At the PBEsol level, Cl-doped Σ7 (21$\bar{3}$0)[0001] symmetric tilt grain boundary of hcp Ru (one solute atom per 0.61 nm²) (remark: only its sign in r2SCAN was checked against measurements; the host has moments that may be an artifact) shows a Rice-Wang change in the work of separation per solute atom (negative if embrittling) (solute at its most stable site on either fracture surface) of -4.29 eV.
At the RPBE level, C on the Si site at the coincidence interface between tetragonal MoSi$_{2}$(110) and Ti-terminated TiN(111) (one solute atom per 0.71 nm², matched at 4:9 surface cells, rotated by 0.1°, TiN strained by 0.9% and 0.6%) (remark: the same calculation in r2SCAN missed its lab check; an idealized interface, with no sites tried inside the TiN; the conductor would break within itself first) shows a Rice-Wang change in the work of separation per solute atom (negative if embrittling) (solute on the MoSi2 fracture surface) of 0.24 eV.
At the r2SCAN level, Ni-site Mo at the [1$\bar{1}$0] symmetric tilt Σ3 (112) grain boundary in CsCl-type NiAl (one solute atom per 0.80 nm²) (remark: not checked against measurements) shows a Rice-Wang change in the work of separation per solute atom (negative if embrittling) (solute at its most stable site on either fracture surface) of 0.10 eV, a change in the work of separation per area (solute at its most stable site on either fracture surface) of 0.02 J/m² and a free-surface segregation energy from a substitutional site in bulk NiAl (negative if bound) (solute at its most stable site on either fracture surface) of -0.33 eV.
At the PBEsol level, interfacial Ni in the Cu(111)/N-TiN(111) coincidence interface (N-terminated TiN) (one solute atom per 0.66 nm², matched at 4:3 surface cells, rotated by 30°, TiN strained by -2.4% and -2.4%) (remark: the same calculation in r2SCAN missed its lab check; an idealized interface, with no sites tried inside the TiN) shows a Rice-Wang change in the work of separation per solute atom (negative if embrittling) (solute on the Cu fracture surface) of 0.15 eV.
At the RPBE level, Cl at the coincidence interface of Ir(111) with Ta-terminated WC-type TaN(0001) (one solute atom per 1.02 nm², matched at 16:13 surface cells, rotated by 13.9°, TaN strained by 2.7% and 2.7%) (remark: the same calculation in r2SCAN missed its lab check; an idealized interface, with no sites tried inside the TaN; the conductor would break within itself first) shows a Rice-Wang change in the work of separation per solute atom (negative if embrittling) (solute on the Ir fracture surface) of -4.76 eV.
According to PBEsol, Cu (fcc) sigma-7 (321)[$\bar{1}$11] symmetric tilt grain boundary with C solute (one solute atom per 0.96 nm²) (remark: only its sign in r2SCAN was checked against measurements) has a Rice-Wang change in the work of separation per solute atom (negative if embrittling) (solute at its most stable site on either fracture surface) of 0.02 eV.
According to PBEsol, silver at the Σ9 (114)[1$\bar{1}$0] symmetric tilt grain boundary in bcc molybdenum (one solute atom per 0.84 nm²) (remark: only its sign in r2SCAN was checked against measurements) has a Rice-Wang change in the work of separation per solute atom (negative if embrittling) (solute left where the cleavage finds it) of -0.94 eV.
At the r2SCAN level, Ni-for-Mo substitution at the (112)[1$\bar{1}$0] symmetric tilt grain boundary in MoSi$_{2}$ with the C11b structure (one solute atom per 0.82 nm²) (remark: not checked against measurements) shows a Rice-Wang change in the work of separation per solute atom (negative if embrittling) (solute at its most stable site on either fracture surface) of -1.69 eV, a change in the work of separation per area (solute at its most stable site on either fracture surface) of -0.33 J/m² and a free-surface segregation energy from a substitutional site in bulk MoSi2 (negative if bound) (solute at its most stable site on either fracture surface) of -2.43 eV.
At the RPBE level, Cl substitution for Si at the Σ11 (113)[1$\bar{1}$0] symmetric tilt GB in fluorite CoSi$_{2}$ (one solute atom per 0.94 nm²) (remark: not checked against measurements; the fracture surfaces are metastable) shows a Rice-Wang change in the work of separation per solute atom (negative if embrittling) (solute left where the cleavage finds it) of -3.18 eV.
At the r2SCAN level, Al solute at the CSL-matched Cu(111)‖Ru(0001) interface (one solute atom per 0.72 nm², matched at 13:12 surface cells, rotated by 16.1°, Ru strained by -2.7% and -2.7%) (remark: this method missed its lab check; an idealized interface, with no sites tried inside the Ru; the conductor would break within itself first) shows a Rice-Wang change in the work of separation per solute atom (negative if embrittling) (solute on the Cu fracture surface) of 0.20 eV and a change in the work of separation per area (solute on the Cu fracture surface) of 0.04 J/m².
According to r2SCAN, Mn substituting for Ir at the Σ5 (310)[001] symmetric tilt grain boundary in IrAl with the CsCl structure (one solute atom per 0.85 nm²) (remark: not checked against measurements) has a Rice-Wang change in the work of separation per solute atom (negative if embrittling) (solute at its most stable site on either fracture surface) of -0.88 eV, a change in the work of separation per area (solute at its most stable site on either fracture surface) of -0.17 J/m² and a free-surface segregation energy from a substitutional site in bulk IrAl (negative if bound) (solute at its most stable site on either fracture surface) of -1.05 eV.
At the r2SCAN level, Al (fcc) sigma-7 (321)[$\bar{1}$11] symmetric tilt grain boundary with Ga solute (one solute atom per 1.19 nm²) (remark: only its sign was checked against measurements) shows a Rice-Wang change in the work of separation per solute atom (negative if embrittling) (solute at its most stable site on either fracture surface) of -0.26 eV and a change in the work of separation per area (solute at its most stable site on either fracture surface) of -0.03 J/m².
According to PBEsol, interstitial F at the coincidence interface of RuAl(110) with Si-terminated 3C-SiC(111) (one solute atom per 1.64 nm², matched at 13:20 surface cells, rotated by 16.1°, SiC strained by 0.8% and -1.3%) (remark: the same calculation in r2SCAN missed its lab check; an idealized interface, with no sites tried inside the SiC) has a Rice-Wang change in the work of separation per solute atom (negative if embrittling) (solute on the RuAl fracture surface) of -1.44 eV.
At the PBEsol level, Ru-site S at the [1$\bar{1}$0] symmetric tilt Σ3 (112) grain boundary in CsCl-type RuAl (one solute atom per 0.87 nm²) (remark: not checked against measurements) shows a Rice-Wang change in the work of separation per solute atom (negative if embrittling) (solute at its most stable site on either fracture surface) of -3.11 eV.
According to PBEsol, H interstitial solute at the (101) TB in MnP-type NiSi (one solute atom per 1.01 nm²) (remark: not checked against measurements; the fracture surfaces are metastable) has a Rice-Wang change in the work of separation per solute atom (negative if embrittling) (solute left where the cleavage finds it) of -0.41 eV.
At the r2SCAN level, B at the Σ3 (112)[1-10] symmetric tilt grain boundary in fcc Rh (one solute atom per 0.71 nm²) (remark: only its sign was checked against measurements) shows a Rice-Wang change in the work of separation per solute atom (negative if embrittling) (solute at its most stable site on either fracture surface) of 0.13 eV and a change in the work of separation per area (solute at its most stable site on either fracture surface) of 0.03 J/m².
At the PBEsol level, B at the Σ7 [$\bar{1}$11] symmetric tilt boundary with a (321) boundary plane in bcc W (one solute atom per 0.94 nm²) (remark: only its sign in r2SCAN was checked against measurements) shows a Rice-Wang change in the work of separation per solute atom (negative if embrittling) (solute left where the cleavage finds it) of 0.88 eV.
At the PBEsol level, As substituting for Si at the coincidence interface of Si-terminated CoSi2(111) with Ru(0001) (one solute atom per 0.86 nm², matched at 7:13 surface cells, rotated by 5.2°, Ru strained by 2% and 2%) (remark: the same calculation in r2SCAN missed its lab check; an idealized interface, with no sites tried inside the Ru; the conductor would break within itself first) shows a Rice-Wang change in the work of separation per solute atom (negative if embrittling) (solute on the Ru fracture surface) of -1.03 eV.
According to r2SCAN, Zr at the Cu(111)/TaN(0001) coincidence interface with Ta-terminated WC-type TaN (one solute atom per 0.66 nm², matched at 4:3 surface cells, rotated by 30°, TaN strained by -0.6% and -0.6%) (remark: this method missed its lab check; an idealized interface, with no sites tried inside the TaN; the host has moments that may be an artifact; the conductor would break within itself first) has a Rice-Wang change in the work of separation per solute atom (negative if embrittling) (solute on the Cu fracture surface) of -0.10 eV and a change in the work of separation per area (solute on the Cu fracture surface) of -0.02 J/m².
At the PBEsol level, interstitial O at the coincidence interface of C54 TiSi2(001) with Ru(0001) (one solute atom per 0.79 nm², matched at 1:3 surface cells, rotated by 29.9°, Ru strained by 2% and 1.4%, with a the shortest axis and c the longest) (remark: the same calculation in r2SCAN missed its lab check; an idealized interface, with no sites tried inside the Ru; the conductor would break within itself first) shows a Rice-Wang change in the work of separation per solute atom (negative if embrittling) (solute on the TiSi2 fracture surface) of -2.29 eV.
According to RPBE, Al substituting for Si at the coincidence interface of Si-terminated CoSi2(111) with Si-terminated 3C-SiC(111) (one solute atom per 1.10 nm², matched at 9:13 surface cells, rotated by 13.9°, SiC strained by 1.5% and 1.5%) (remark: the same calculation in r2SCAN missed its lab check; an idealized interface, with no sites tried inside the SiC) has a Rice-Wang change in the work of separation per solute atom (negative if embrittling) (solute on the CoSi2 fracture surface) of 0.25 eV.
According to PBEsol, Cu in fcc Ir at the Σ = 11 symmetric tilt boundary, GB plane (113), rotation axis [1$\bar{1}$0] (one solute atom per 0.86 nm²) (remark: only its sign in r2SCAN was checked against measurements) has a Rice-Wang change in the work of separation per solute atom (negative if embrittling) (solute left where the cleavage finds it) of -0.63 eV.
According to r2SCAN, As substituting for Si at the coincidence interface of tetragonal WSi2(110) with N-terminated TiN(111) (one solute atom per 0.71 nm², matched at 4:9 surface cells, rotated by 0.2°, TiN strained by 1.2% and 0.4%) (remark: this method missed its lab check; an idealized interface, with no sites tried inside the TiN) has a Rice-Wang change in the work of separation per solute atom (negative if embrittling) (solute on the WSi2 fracture surface) of -1.55 eV and a change in the work of separation per area (solute on the WSi2 fracture surface) of -0.35 J/m².
At the PBEsol level, P substituting for Al at the Σ5 (210)[001] symmetric tilt grain boundary in L12 Al3Sc (one solute atom per 1.12 nm²) (remark: not checked against measurements) shows a Rice-Wang change in the work of separation per solute atom (negative if embrittling) (solute left where the cleavage finds it) of -0.17 eV.
At the r2SCAN level, cobalt at the coincidence interface joining the (111) face of copper to the tantalum-terminated (0001) face of trigonal Ta$_{2}$N (one solute atom per 0.72 nm², matched at 13:9 surface cells, rotated by 13.9°, Ta2N strained by -1.2% and -1.2%) (remark: this method missed its lab check; an idealized interface, with no sites tried inside the Ta2N; the conductor would break within itself first) shows a Rice-Wang change in the work of separation per solute atom (negative if embrittling) (solute on the Cu fracture surface) of 0.29 eV and a change in the work of separation per area (solute on the Cu fracture surface) of 0.06 J/m².
According to r2SCAN, Cu substitution for Si at the Σ11 (113)[1$\bar{1}$0] symmetric tilt GB in fluorite NiSi$_{2}$ (one solute atom per 0.72 nm²) (remark: not checked against measurements) has a Rice-Wang change in the work of separation per solute atom (negative if embrittling) (solute left where the cleavage finds it) of 1.22 eV, a change in the work of separation per area (solute left where the cleavage finds it) of 0.27 J/m² and a free-surface segregation energy from a substitutional site in bulk NiSi2 (negative if bound) (solute left where the cleavage finds it) of 1.54 eV.
At the PBEsol level, Ru at the Mo(001)/TiN(001) coincidence interface (one solute atom per 0.79 nm², matched at 8:9 surface cells, rotated by 45°, TiN strained by -0.7% and -0.7%) (remark: the same calculation in r2SCAN missed its lab check; an idealized interface, with no sites tried inside the TiN) shows a Rice-Wang change in the work of separation per solute atom (negative if embrittling) (solute on the Mo fracture surface) of 0.86 eV.
At the PBEsol level, Al-site Ni at the [1$\bar{1}$0] symmetric tilt Σ3 (111) grain boundary in CsCl-type RhAl (one solute atom per 0.61 nm²) (remark: not checked against measurements; the fracture surfaces are metastable) shows a Rice-Wang change in the work of separation per solute atom (negative if embrittling) (solute left where the cleavage finds it) of 0.95 eV.
At the RPBE level, Cl substituting for W at the coincidence interface of tetragonal WSi2(110) with Ta-terminated WC-type TaN(0001) (one solute atom per 0.71 nm², matched at 4:9 surface cells, rotated by 0.2°, TaN strained by 3.1% and 2.3%) (remark: the same calculation in r2SCAN missed its lab check; an idealized interface, with no sites tried inside the TaN; the conductor would break within itself first) shows a Rice-Wang change in the work of separation per solute atom (negative if embrittling) (solute on the WSi2 fracture surface) of -3.50 eV.
According to RPBE, interfacial Cl at coincident Rh(111)/TiN(001) (one solute atom per 1.00 nm², matched at 16:11 surface cells, rotated by 4.3°, TiN strained by 2.4% and -0.8%) (remark: the same calculation in r2SCAN missed its lab check; an idealized interface, with no sites tried inside the TiN) has a Rice-Wang change in the work of separation per solute atom (negative if embrittling) (solute on the Rh fracture surface) of -3.10 eV.
According to PBEsol, Zn segregant at the O-terminated Cu(111)/SiO$_{2}$(0001) coincidence interface (SiO$_{2}$ as α-quartz) (one solute atom per 0.66 nm², matched at 4:1 surface cells, rotated by 0°, SiO2 strained by 2.8% and 2.8%) (remark: the same calculation in r2SCAN missed its lab check; an idealized interface, with no sites tried inside the SiO2; the conductor would break within itself first; the bare oxygen-rich face may have a lower form) has a Rice-Wang change in the work of separation per solute atom (negative if embrittling) (solute on the Cu fracture surface) of -0.20 eV.
At the RPBE level, Co substituting for Al at the (211) twin boundary in θ-CuAl2 (one solute atom per 0.74 nm²) (remark: not checked against measurements) shows a Rice-Wang change in the work of separation per solute atom (negative if embrittling) (solute at its most stable site on either fracture surface) of 0.01 eV.